Calculated properties

[r²SCAN+rVV10] Fr2MoO2S2 (C2/c): formation energy relative to the convex hull = 0.0 meV per atom, density = 5.23 g/cm^3, formation energy E_f calculated with spin–orbit coupling (SOC) = -1.720 eV/atom